Simulation summary

We ran r2SCAN+U on rhombohedral Ca₃MoO₆ (R3) and found that its crystal density is 3.91 g/cc and its formation energy ΔEcp relative to the most competing phases is 28 meV/atom.

We ran DFT-r2SCAN on monoclinic CdO₂Rb₂ (P2/c) and found that its crystal density is 4.66 g/cc and its energy of cohesion is 2.86 eV/atom.

We ran DFT-r2SCAN on orthorhombic Be₁₂Cd₃PoTe₁₄ (Imm2) and found that its crystal density is 5.41 g/cc, its formation energy ΔEcp relative to the most competing phases is 42 meV/atom and its energy of cohesion is 3.19 eV/atom.

We ran r2SCAN+rVV10 on rhombohedral Be₃Te₄Zn (R3m) and found that its crystal density is 5.25 g/cc, its formation energy ΔEcp relative to the most competing phases is 22 meV/atom and its energy of cohesion is 3.38 eV/atom.